First-principles data

| compound | symmetry | case | functional | remark | result |
|---|---|---|---|---|---|
| scandium hafnium nitride (Sc₅HfN₆) | C2/m, no. 12 | -1.5% uniaxial strain parallel to [100] | SCAN | - | near-Fermi-level density of states (DOS, window half-width ≈ 0.4 eV) 0.121 states/eV per atom |
| Sr2CaTl2As4 | C2/m | - | TASK | - | calculated electronic band gap 0.00 eV |
| InBiSb₂O₈ | I4̄, no. 82 | - | r2SCAN | - | electron effective mass m* 1.32 m₀ |
| Ti-Mn-Ir-Ni compound TiMnIrNi | P4₂/mmc, no. 131 | cell parameters taken from TiMnIrRu | HSE03 | - | magnetic moment per atom 1.50 μB/atom |
| Au8In | I4/mmm | on the lattice of Pd8In | LDA | doubtful | near-Fermi-level density of states (DOS, window half-width ≈ 0.2 eV) 0.302 states/eV per atom |
| lead silicide (Pb₃Si₁₃) | R3m, no. 160 | - | r2SCAN | - | lattice parameter a 4.022 Å; unit-cell parameter c 79.66 Å; calculated density 4.405 g/cm^3; average nearest-neighbor distance 2.402 Å; minimum distance from Si to its nearest neighbors 2.334 Å; distance from Si to its farthest first-shell neighbor 2.663 Å |
| C₆H₈Cl₂N₂Pd | P2/c, no. 13 | +1% (010) biaxial strain | BEEF-vdW | - | electron effective mass m* 1.80 m₀ |
| tin telluride (SnTe₃) | P4/mmm, no. 123 | - | SCAN+rVV10 | - | average volume per atom 31.3 Å3/atom |